Simulation summary

Compound & Symmetry & Theory & Result \\
\hline
Ta$_{8}$O$_{13}$(SO$_{4}$)$_{8}$ & R$\bar{3}$ & r2SCAN meta-GGA & electrons per atom (filled shells, Ta 5d) 2.2; band centre from the valence band top (filled shells, Ta 5d) -6.58 eV; electrons per atom (filled shells, S 3p) 1.2; band centre from the valence band top (filled shells, S 3p) -8.72 eV; electrons per atom (filled shells, O 2p) 4.7; band centre from the valence band top (filled shells, O 2p) -5.21 eV \\
Sc$_{2}$ZrIr$_{3}$ & P4/mmm & r2SCAN meta-GGA & electrons per atom (filled shells, Sc 3d) 1.9; band centre from the Fermi level (filled shells, Sc 3d) -3.09 eV; electrons per atom (filled shells, Zr 4d) 3.0; band centre from the Fermi level (filled shells, Zr 4d) -3.56 eV; electrons per atom (filled shells, Ir 5d) 8.0; band centre from the Fermi level (filled shells, Ir 5d) -3.28 eV \\
strontium hexaferrite (SrFe$_{12}$O$_{19}$) & - & r2SCAN+U & electrons per atom (filled shells, Fe 3d) 5.7; band centre from the valence band top (filled shells, Fe 3d) -5.82 eV; electrons per atom (filled shells, O 2p) 5.2; band centre from the valence band top (filled shells, O 2p) -3.22 eV \\
CeNi$_{4}$Si & Cmmm & r2SCAN meta-GGA & electrons per atom (filled shells, Ce 5d) 2.8; band centre from the Fermi level (filled shells, Ce 5d) -3.08 eV; electrons per atom (filled shells, Ce 4f) 1.0; band centre from the Fermi level (filled shells, Ce 4f) -1.25 eV; electrons per atom (filled shells, Ni 3d) 8.8; band centre from the Fermi level (filled shells, Ni 3d) -2.21 eV \\
C$_{12}$H$_{14}$CdCl$_{4}$N$_{2}$ & P2$_{1}$/c & r2SCAN+rVV10 & electrons per atom (filled shells, C 2p) 2.8; band centre from the valence band top (filled shells, C 2p) -4.50 eV; electrons per atom (filled shells, Cl 3p) 5.7; band centre from the valence band top (filled shells, Cl 3p) -1.33 eV \\
La4Bi2O & I4/mmm & r2SCAN+rVV10 & electrons per atom (filled shells, La 5d) 2.1; band centre from the Fermi level (filled shells, La 5d) -1.96 eV; electrons per atom (filled shells, La 4f) 0.2; band centre from the Fermi level (filled shells, La 4f) -2.34 eV; electrons per atom (filled shells, Bi 6s) 1.6; band centre from the Fermi level (filled shells, Bi 6s) -10.97 eV \\
Mg$_{2}$InGa$_{8}$ & P4/mmm & r2SCAN meta-GGA & electrons per atom (filled shells, In 5s) 1.1; band centre from the Fermi level (filled shells, In 5s) -4.82 eV; electrons per atom (filled shells, In 5p) 1.7; band centre from the Fermi level (filled shells, In 5p) -3.97 eV; electrons per atom (filled shells, Ga 4s) 1.3; band centre from the Fermi level (filled shells, Ga 4s) -5.71 eV \\
DyPdSb & P6$_{3}$mc & r2SCAN meta-GGA & electrons per atom (filled shells, Sb 5p) 3.7; band centre from the Fermi level (filled shells, Sb 5p) -3.76 eV \\
ZrOF$_{2}$ & Pca2$_{1}$ & r2SCAN+rVV10 & electrons per atom (filled shells, Zr 4d) 1.6; band centre from the valence band top (filled shells, Zr 4d) -3.98 eV; electrons per atom (filled shells, O 2p) 4.9; band centre from the valence band top (filled shells, O 2p) -2.02 eV; electrons per atom (filled shells, F 2p) 5.5; band centre from the valence band top (filled shells, F 2p) -3.64 eV \\
Mg$_{5}$In$_{2}$Si$_{2}$ & Cmce & r2SCAN meta-GGA & electrons per atom (filled shells, In 5s) 1.5; band centre from the Fermi level (filled shells, In 5s) -5.28 eV; electrons per atom (filled shells, In 5p) 2.8; band centre from the Fermi level (filled shells, In 5p) -2.39 eV; electrons per atom (filled shells, Si 3p) 4.0; band centre from the Fermi level (filled shells, Si 3p) -3.08 eV \\
RbAgMg$_{2}$Br$_{6}$ & C2/c & r2SCAN+rVV10 & electrons per atom (filled shells, Rb 4p) 6.0; band centre from the valence band top (filled shells, Rb 4p) -9.19 eV; electrons per atom (filled shells, Ag 4d) 9.9; band centre from the valence band top (filled shells, Ag 4d) -1.65 eV; electrons per atom (filled shells, Br 4p) 5.7; band centre from the valence band top (filled shells, Br 4p) -1.74 eV \\
Gd$_{2}$Sc$_{2}$Ge$_{2}$O & I4/mmm & r2SCAN meta-GGA & electrons per atom (filled shells, Ge 4s) 1.4; band centre from the Fermi level (filled shells, Ge 4s) -8.65 eV; electrons per atom (filled shells, Ge 4p) 3.3; band centre from the Fermi level (filled shells, Ge 4p) -2.33 eV; electrons per atom (filled shells, O 2p) 4.9; band centre from the Fermi level (filled shells, O 2p) -6.57 eV \\
MgMnGe & P4/nmm & r2SCAN meta-GGA & electrons per atom (filled shells, Mn 3d) 5.7; band centre from the Fermi level (filled shells, Mn 3d) -3.07 eV; electrons per atom (filled shells, Ge 4s) 1.6; band centre from the Fermi level (filled shells, Ge 4s) -8.90 eV; electrons per atom (filled shells, Ge 4p) 4.0; band centre from the Fermi level (filled shells, Ge 4p) -2.88 eV \\
C$_{7}$H$_{2}$Ag$_{2}$O$_{6}$ & C2/c & r2SCAN+rVV10 & electrons per atom (filled shells, Ag 4d) 9.9; band centre from the valence band top (filled shells, Ag 4d) -1.82 eV; electrons per atom (filled shells, H 1s) 0.6; band centre from the valence band top (filled shells, H 1s) -6.67 eV; electrons per atom (filled shells, C 2p) 2.1; band centre from the valence band top (filled shells, C 2p) -6.00 eV \\
BaMgIn & P4/nmm & r2SCAN meta-GGA & electrons per atom (filled shells, Ba 5p) 6.0; band centre from the Fermi level (filled shells, Ba 5p) -14.04 eV; electrons per atom (filled shells, In 5s) 1.7; band centre from the Fermi level (filled shells, In 5s) -5.17 eV; electrons per atom (filled shells, In 5p) 3.5; band centre from the Fermi level (filled shells, In 5p) -1.15 eV \\
ScMg$_{2}$Zn$_{6}$ & P6/mmm & r2SCAN meta-GGA & electrons per atom (filled shells, Sc 3d) 2.3; band centre from the Fermi level (filled shells, Sc 3d) -1.86 eV; electrons per atom (filled shells, Zn 3d) 10; band centre from the Fermi level (filled shells, Zn 3d) -7.65 eV \\
NaO3 & Imm2 & r2SCAN meta-GGA & electrons per atom (filled shells, O 2p) 4.0; band centre from the valence band top (filled shells, O 2p) -3.85 eV \\
Hf2Cr3Si & R-3m & r2SCAN meta-GGA & electrons per atom (filled shells, Hf 5d) 3.1; band centre from the Fermi level (filled shells, Hf 5d) -1.87 eV; electrons per atom (filled shells, Cr 3d) 5.2; band centre from the Fermi level (filled shells, Cr 3d) -1.75 eV; electrons per atom (filled shells, Si 3p) 3.0; band centre from the Fermi level (filled shells, Si 3p) -3.79 eV \\
Rb$_{3}$K$_{3}$PbBr$_{8}$ & R$\bar{3}$m & r2SCAN+rVV10 & electrons per atom (filled shells, Pb 6p) 1.4; electrons per atom (filled shells, Br 4p) 5.7; band centre from the valence band top (filled shells, Br 4p) -1.18 eV \\
Hf$_{13}$S$_{24}$ & P$\bar{1}$ & r2SCAN meta-GGA & electrons per atom (filled shells, Hf 5d) 2.7; electrons per atom (filled shells, S 3p) 4.6; band centre from the Fermi level (filled shells, S 3p) -4.15 eV \\
Sc2Ga8Al & P4/mmm & r2SCAN meta-GGA & electrons per atom (filled shells, Al 3p) 1.9; band centre from the Fermi level (filled shells, Al 3p) -4.72 eV \\
BiNiTaO$_{6}$ & P4$_{2}$nm & r2SCAN+U & electrons per atom (filled shells, Ta 5d) 2.3; band centre from the valence band top (filled shells, Ta 5d) -3.81 eV; electrons per atom (filled shells, O 2p) 5.0; band centre from the valence band top (filled shells, O 2p) -2.52 eV \\
half-Heusler HoAuSn & - & r2SCAN meta-GGA & electrons per atom (filled shells, Ho 5d) 2.2; band centre from the valence band top (filled shells, Ho 5d) -2.93 eV; electrons per atom (filled shells, Au 5d) 9.5; band centre from the valence band top (filled shells, Au 5d) -5.63 eV; electrons per atom (filled shells, Sn 5s) 1.4; band centre from the valence band top (filled shells, Sn 5s) -7.77 eV \\
LaAg$_{3}$(CN)$_{6}$·3H$_{2}$O & P6$_{3}$/mcm & r2SCAN+rVV10 & electrons per atom (filled shells, C 2p) 2.5; band centre from the valence band top (filled shells, C 2p) -3.65 eV; electrons per atom (filled shells, O 2p) 4.9; band centre from the valence band top (filled shells, O 2p) -4.96 eV; electrons per atom (filled shells, N 2p) 3.6; band centre from the valence band top (filled shells, N 2p) -3.56 eV \\
Sr2YSnO6 & P21/c & r2SCAN meta-GGA & electrons per atom (filled shells, Y 4d) 1.3; band centre from the Fermi level (filled shells, Y 4d) -1.96 eV; electrons per atom (filled shells, Sn 5s) 0.6; band centre from the Fermi level (filled shells, Sn 5s) -5.51 eV; electrons per atom (filled shells, Sn 5p) 0.9; band centre from the Fermi level (filled shells, Sn 5p) -3.09 eV \\
C14H13ClHgN4O3 & Cc & r2SCAN+rVV10 & electrons per atom (filled shells, N 2p) 2.8; band centre from the valence band top (filled shells, N 2p) -5.93 eV; electrons per atom (filled shells, H 1s) 0.7; band centre from the valence band top (filled shells, H 1s) -6.02 eV; electrons per atom (filled shells, Cl 3p) 5.5; band centre from the valence band top (filled shells, Cl 3p) -2.93 eV \\
NaCuCoO4 & P2/m & r2SCAN+U & electrons per atom (filled shells, Cu 3d) 8.8; band centre from the Fermi level (filled shells, Cu 3d) -4.37 eV; electrons per atom (filled shells, Co 3d) 7.1; band centre from the Fermi level (filled shells, Co 3d) -2.45 eV; electrons per atom (filled shells, O 2p) 4.9; band centre from the Fermi level (filled shells, O 2p) -3.50 eV \\
Ba$_{3}$Bi$_{2}$S$_{7}$ & C2/m & r2SCAN+rVV10 & electrons per atom (filled shells, Ba 5p) 6.0; band centre from the valence band top (filled shells, Ba 5p) -11.77 eV; electrons per atom (filled shells, Bi 6s) 1.9; band centre from the valence band top (filled shells, Bi 6s) -10.05 eV; electrons per atom (filled shells, Bi 6p) 2.4; electrons per atom (filled shells, S 3p) 4.9 \\
Tl$_{2}$TiW$_{3}$O$_{12}$ & R$\bar{3}$m & r2SCAN meta-GGA & electrons per atom (filled shells, Tl 6s) 1.9; band centre from the valence band top (filled shells, Tl 6s) -2.79 eV; electrons per atom (filled shells, Tl 6p) 0.4; band centre from the valence band top (filled shells, Tl 6p) -2.51 eV; electrons per atom (filled shells, Ti 3d) 1.9; band centre from the valence band top (filled shells, Ti 3d) -2.82 eV \\
Ba$_{2}$TmNbO$_{6}$ & Fm$\bar{3}$m & r2SCAN meta-GGA & electrons per atom (filled shells, Ba 5p) 5.9; band centre from the valence band top (filled shells, Ba 5p) -10.69 eV; electrons per atom (filled shells, Tm 5d) 1.3; band centre from the valence band top (filled shells, Tm 5d) -2.42 eV; electrons per atom (filled shells, Nb 4d) 2.6; band centre from the valence band top (filled shells, Nb 4d) -3.23 eV \\
SmCrGe$_{3}$ & P6$_{3}$/mmc & r2SCAN meta-GGA & electrons per atom (filled shells, Ge 4p) 2.8; band centre from the Fermi level (filled shells, Ge 4p) -3.76 eV \\
La$_{7}$Rh$_{4}$Pt & Cm & r2SCAN meta-GGA & electrons per atom (filled shells, La 5d) 2.0; band centre from the Fermi level (filled shells, La 5d) -2.11 eV; electrons per atom (filled shells, La 4f) 0.2; band centre from the Fermi level (filled shells, La 4f) -2.13 eV; electrons per atom (filled shells, Rh 4d) 8.4; band centre from the Fermi level (filled shells, Rh 4d) -2.47 eV \\